{"compound": "HgI4In2Sn", "space_group": "#12", "method": "HSE06", "electron band mass [m_e]": 0.32}
{"compound": "SrSbO3", "space_group": "R-3", "method": "r²SCAN", "electron band mass [m_e]": 0.39}
{"compound": "YIn2AlN4", "space_group": "Cmmm", "method": "r²SCAN", "electron band mass [m_e]": 0.14}
{"compound": "Be3Mg5S6Se2", "space_group": "#156", "method": "PBEsol", "remark": "doubtful", "electron band mass [m_e]": 0.32}
{"compound": "AuPSr2", "space_group": "#166", "method": "PBEsol", "electron band mass [m_e]": 0.21}
{"compound": "AgAlGeS4", "space_group": "#82", "method": "r²SCAN", "remark": "doubtful", "electron band mass [m_e]": 1.17}
{"compound": "Al2I2SSe", "space_group": "#2", "method": "rVV10", "remark": "doubtful: it relaxed to a cell whose proportions differ from the given one's by over 8%", "electron band mass [m_e]": 0.48}
{"compound": "AsMg5P7", "space_group": "#8", "method": "PBEsol", "electron band mass [m_e]": 0.25}
{"compound": "BaSr2CaSe4", "space_group": "P2/m", "method": "r²SCAN", "remark": "doubtful", "electron band mass [m_e]": 0.41}
{"compound": "CdS3Sr2", "space_group": "#71", "method": "TM", "electron band mass [m_e]": 0.27}
{"compound": "AlGaTe5", "space_group": "#82", "method": "r2SCAN+D4", "electron band mass [m_e]": 0.43}
{"compound": "RbNaH2I4", "space_group": "I222", "method": "LDA", "electron band mass [m_e]": 0.29}
{"compound": "Sn2Cd2SeTe3", "space_group": "Pm", "method": "PBEsol", "remark": "doubtful", "electron band mass [m_e]": 0.22}
{"compound": "BeCdSSe", "space_group": "#25", "method": "PBEsol", "electron band mass [m_e]": 0.18}
{"compound": "O6PbSnTi2", "space_group": "#107", "method": "r²SCAN", "remark": "doubtful", "electron band mass [m_e]": 1.05}
{"compound": "Al2SiTe", "space_group": "#122", "method": "AM05", "remark": "doubtful", "electron band mass [m_e]": 0.34}